Computed values

AM05 gives SrAuP (space group P-6m2) (remark: without LO-TO splitting) a highest-frequency Γ mode without LO–TO splitting of 233 cm^-1.